Simulation summary

Within DFT (r2SCAN), monoclinic CaSi2O5 (temperature: 300 K) is found to have a cubic-to-harmonic force ratio in percent at classical thermal displacements of 12, a 100 × τ_4ph⁻¹/τ_total⁻¹ for heat-carrying modes of 4 and a percent of lattice heat conduction due to interband phonon tunneling of 5.